First-principles data

r²SCAN+D3(BJ) run on In4SbSe3 (No. 139), (100) surface, 8.8 Å thick layer finished: workfunction = 4.24 eV